Calculated properties

1. gaseous NiF(iPr-amd)⁺, quartet, cation of: (N,N'-diisopropylacetamidinato)fluoronickel: r2SCAN-D4//ωB97X-D3(BJ) (remark: the doublet is spin-contaminated, so the true gap may differ much; a ground state's spin is unsure) electronic energy of the doublet relative to the quartet 0.13 eV